Within SevenNet-0 (machine-learned potential), CuCd (Pnma) (on the lattice of PdCd) is found to have a min. optical phonon freq. at Γ (imag. as negative) of 45.54 cm-1.